Calculated properties

Ti6ON (P-31c) / r2SCAN / shear modulus 102 GPa / Young's modulus 254 GPa
HfY₃N₄ (Cmmm) / r2SCAN / shear modulus 147 GPa / Young's modulus 353 GPa
Nb4AlC2 (Cmcm) / r2SCAN / shear modulus 114 GPa / Young's modulus 291 GPa
Ba₂HOI (Cmme) / r2SCAN+rVV10 / shear modulus 14 GPa / Young's modulus 36 GPa